Computed values

[LAK + Landauer transport] 94-degree asymmetric boundary joining the (-1 -2 1) and (-3 -2 5) faces of two FeB-type TiSi grains (remark: the same calculation in r2SCAN missed its lab check on pure metals' clean boundaries): area-specific resistance = 6.43 fΩ m², 1 − T̄ for electrons incident from the (-1 -2 1) grain (T̄ = mean transmission probability) = 60.6 %, 1 − T̄ for electrons incident from the (-3 -2 5) grain (T̄ = mean transmission probability) = 59.7 %, G/A (Landauer) = 0.09356 ×10¹⁵ S/m²
[DFT-r2SCAN] P42/nmc tetragonal Hf0.5Zr0.5O2, Mg on 3.12% of cation sites, compensating O vacancies on 1.56% of O sites, clamped to the polar phase's (111) plane at +2% biaxial strain, in its own lowest orientation, one quasi-random Zr16Hf15MgO63 cell (remark: not checked against measurements; the tetragonal cell is distorted, and is tetragonal only on average): average high-frequency dielectric constant ε∞ = 4.78
[PBEsol ΔSCF on r²SCAN+rVV10 geometries] bare Ir(111), Cl atom (in Cl3Si; bonded to Si; one of 2 alike) of reacted Si2Cl6 (split into Cl2Si (on Ir), Cl3Si (on Ir) and Cl (on Ir)), coverage 0.98 per nm² (remark: not checked against measurements; other products may be lower): Cl 2p3/2 binding energy shift relative to Cl bonded to Si in gas-phase Si2Cl6 (work function of the adsorbate-free surface added) = -1.89 eV
[binary-encounter-Bethe (BEB) theory on Hartree-Fock orbitals with an ωB97M-V threshold] gaseous SnBrI2, name: bromodiiodotin (remark: not checked against measurements): maximum total ionisation cross section by electron impact = 17.9 Å², peak position of the electron-impact ionization cross section = 55 eV
[RPBE//rev-vdW-DF2] MoI2 adsorbed on the Si-terminated (10-11) surface of hexagonal MoSi2 (remark: the same calculation in rev-vdW-DF2 missed its lab check): formation energy with Mo(s), HI(g) and H2(g) as reference states = -1.77 eV
[ωB97M-V//ωB97X-D3(BJ)] gas-phase reaction Ru(C2H5)Cp(CO) + cyclo[NHSiH2NHSiH2] → RuH(cyclo[NSiH2NHSiH2])(C2H5)Cp(CO), second reactant: a molecular model of a silazane ring of two Si; surface modeled: silicon nitride (remark: not checked against measurements; a structure keeps a stray imaginary mode; a species has a lower, rearranged form): enthalpy change of the reaction at 298 K = 51.0 kJ mol⁻¹, reaction Gibbs free energy (T = 100 °C, p = 1 bar) = 119.6 kJ mol⁻¹, reaction Gibbs free energy (T = 200 °C, p = 1 bar) = 138.7 kJ mol⁻¹, reaction Gibbs free energy (T = 300 °C, p = 1 bar) = 157.9 kJ mol⁻¹, reaction Gibbs free energy (T = 400 °C, p = 1 bar) = 176.9 kJ mol⁻¹
[r²SCAN with HSE06 band edges] HfSiO4 (I41/amd), Ge on Si's site (remark: the host's gap may be too narrow): (2-/0) charge transition level above the VBM = 5.92 eV, (2-/0) charge transition level below the CBM = 1.33 eV
[ωB97M-V//ωB97X-D3(BJ)] gaseous SnH2(SiH3), name: dihydrido(silyl)tin (remark: not checked against measurements): vertical ionization energy = 7.87 eV, AIE = 7.13 eV, vertical electron affinity EA_v = 1.45 eV, adiabatic electron affinity (EA_a) = 2.14 eV, vertical electron detachment energy of the anion = 2.69 eV
[ωB97M-V//ωB97X-D3(BJ)] gaseous Ge(vinyl)2, name: divinylgermanium (remark: not checked against measurements): vertical ionization energy = 8.33 eV, AIE = 7.85 eV, vertical electron affinity EA_v = 0.75 eV, adiabatic electron affinity (EA_a) = 0.91 eV, vertical electron detachment energy of the anion = 0.92 eV
[r²SCAN-D4//ωB97X-D3(BJ)] gas-phase reaction Mo(CO)5 + B(OH)(OSiH3)2 → MoH(OB(OSiH3)2)(CO)5, second reactant: a molecular model of boron's hydroxyl; surface modeled: silica (remark: not checked against measurements): ΔH‡(298 K) relative to separated reactants on the singlet surface = 72.9 kJ mol⁻¹
[BEEF-vdW on rescaled rev-vdW-DF2 geometries] Mg-doped Pd(100) (one substitutional dopant, site 3.9 Å below the surface) (remark: the same calculation in rev-vdW-DF2 missed its lab check on pure metals): reaction energy ΔE for host + Mg(s) → Mg-substituted host + Pd(s) = -2.16 eV
[r²SCAN+rVV10//rev-vdW-DF2] reaction Ru(s) + SiH(CH3)3(g) → RuSi(s) + 1/2 C(s) + 5/2 CH4(g) (remark: not checked against measurements): ΔE_rxn (electronic) = -1.66 eV, thermodynamic driving force as ΔG of reaction at 200 °C, each gas at 1 bar = -2.39 eV, thermodynamic driving force as ΔG of reaction at 300 °C, each gas at 1 bar = -2.54 eV, thermodynamic driving force as ΔG of reaction at 400 °C, each gas at 1 bar = -2.69 eV
[optB88-vdW//rev-vdW-DF2] CH3OH(a) → CH3O(a) + H(a) on the Mo(110) surface with a preadsorbed bromine density of 6.2 atoms/nm², 1.12 nm² cell (remark: not checked against measurements): reaction energy for separately adsorbed reactants and products = -1.33 eV
[ωB97M-V//r²SCAN+rVV10] RuCp2 adsorbed on Ge(100)-(2×1), with one OH and one H on each dimer, and every OH on the same side of the row, coverage 0.78 per nm², intact (remark: not checked against measurements): adsorption energy (negative if bound) = -0.71 eV
[optB88-vdW//rev-vdW-DF2] Mo(C6H6)_ads → Mo_ads + C6H6_ads step on the Si-terminated Mo3Si(110) surface (remark: this method puts whole depositions too far uphill): reaction energy for separately adsorbed reactants and products = 1.64 eV
[DD-r²SCAN] diamond cubic Si (#227), complex of N at an interstitial site and a substitutional Sn atom, in its lowest form at each charge: algebraically smallest eigenvalue of Pij, the elastic dipole tensor, in the 0 charge state (positive if the crystal expands) = -1.3 eV, median of the three elastic dipole tensor eigenvalues for the defect with charge 0 (positive when the crystal tends to expand) = 11.3 eV, largest principal value of the elastic dipole tensor in charge state 0 (positive for lattice expansion) = 20.4 eV
[DFT-r2SCAN] monoclinic ZrO2 (#14), substitutional Re on the Zr site, net spin 2 μB at charge -1 and 1 μB at charge -2, in a metastable form at charge -1 (remark: one charge is never the lowest (negative U); the spin is unsure; the host also self-traps holes; such values missed their lab check): emission bandwidth at 0 K for hole capture by a center of charge -2 = 0.45 eV
[PBE0-D3(BJ)//ωB97X-D3(BJ)] gas-phase dissociative electron attachment e⁻ + Zn(MeCp)2 → Zn(MeCp)⁻ (rearranged) + MeCp (remark: not checked against measurements): 0 K thermochemical limit for the reaction = 0.66 eV
[DFT-r2SCAN] w-AlN, substitutional Ni on the Al site, net spin 2 μB at charge -1 and 1 μB at charge -2 (remark: from an extrapolated curve; such barriers missed their lab check, and real ones can be far lower): classical barrier for electron capture at charge state -1 (configuration-coordinate diagram) = 0.01 eV
[detailed balance with unit sticking on r²SCAN+rVV10//rev-vdW-DF2] CH3 adsorbed on Si-terminated PtSi(011) (axes b < a < c) (remark: the same calculation in rev-vdW-DF2 missed its lab check on binding energies): base-10 logarithm of the desorption rate constant in s⁻¹ at 200 °C = -15.2, base-10 logarithm of the desorption rate constant in s⁻¹ at 300 °C = -9.8, base-10 logarithm of the desorption rate constant in s⁻¹ at 400 °C = -6.0
[HSE06 on r²SCAN geometries] amorphous In-Ga-Zn-O (In:Ga:Zn = 1:1:4), In atom (neighbours O at 2.07, 2.12, 2.14, 2.16 and 2.26 Å; nearest metal Zn at 2.99 Å; 2.5 Å from the defect) at an O vacancy holding two H (charge +1; as two H on metals; the missing O was bonded to 2 In and 2 Zn; nearest metals Zn at 2.0 Å, In at 2.0 Å, Zn at 2.2 Å, In at 2.9 Å and Ga at 3.0 Å) (remark: a learned potential made the glass; the structure isn't a minimum in HSE06; this method's Ga and In couplings were 30 to 70% too small in two measured radicals; the isotropic part lacks core polarization; this form is never the stable one in HSE06): ¹¹⁵In Fermi contact hyperfine coupling = -83.6 MHz, ¹¹⁵In HFCC (smallest-magnitude principal component) = -80.6 MHz, middle eigenvalue of the In-115 hyperfine matrix (ordered by magnitude) = -83.5 MHz, A_max(¹¹⁵In) (hyperfine principal value of largest magnitude) = -86.6 MHz
[HSE06 on r²SCAN geometries] InGaZnO4 with an amorphous structure, In atom (bonded to 4 O; to 5 O without the defect; 2.78 Å from the defect) at an O vacancy holding one H (charge +1; as H on metal; the missing O was bonded to 2 In, 1 Ga and 1 Zn; nearest metals In at 2.0 Å, Zn at 2.1 Å, Ga at 2.2 Å, In at 2.8 Å and Zn at 3.2 Å) (remark: such values missed their lab check, which had only other elements; a learned potential made the glass; the sign means little, as η is near 1): ¹¹⁵In quadrupolar coupling constant C_Q = 250 MHz
[transition-state theory with Eckart tunneling on ωB97M-V//ωB97X-D3(BJ)] NbCl5 + SiHCl3 → Nb(SiCl3)Cl4 + HCl (silylation, gas phase) (remark: not checked against measurements): log₁₀ reaction probability per collision (100 °C, high-pressure limit) = -24.6, log₁₀ reaction probability per collision (200 °C, high-pressure limit) = -20.6, log₁₀ reaction probability per collision (300 °C, high-pressure limit) = -18.0, log₁₀ reaction probability per collision (400 °C, high-pressure limit) = -16.1
[HSE06 on r²SCAN geometries] amorphous In-Ga-Zn-O (In:Ga:Zn = 5:1:3), metal with the most spin at an O vacancy (charge +1) (remark: not checked against measurements; a learned potential made the glass; this method's Ga and In couplings were 30 to 70% too small in two measured radicals; the isotropic part lacks core polarization; such forms are almost never the stable ones; some sites may ionize in a larger cell; some sites aren't minima in HSE06): isotropic ⁶⁹Ga hyperfine coupling (mean over 4 sites where that is Ga) = 1023 MHz, isotropic ⁶⁹Ga hyperfine coupling (lowest of 4 sites where that is Ga) = 579 MHz, isotropic ⁶⁹Ga hyperfine coupling (highest of 4 sites where that is Ga) = 1403 MHz, scatter (1σ) of the isotropic ⁶⁹Ga hyperfine coupling (over 4 sites where that is Ga) = 360 MHz